formula  symmetry  case  functional  remark  classical capture barrier from the configuration-coordinate curves (hole capture at charge -1) [eV]
β-gallium(III) oxide  C2/m  point defect Co_{Ga}, on the Ga site with 6 O neighbours at a mean 2.00 Å, net spin 2 μB at charge 0 and 3 μB at charge -1, in a metastable form at charge 0  r2SCAN meta-GGA  a lower electronic state was found; the host also self-traps holes; from an extrapolated curve; such barriers missed their lab check, and real ones can be far lower  0.21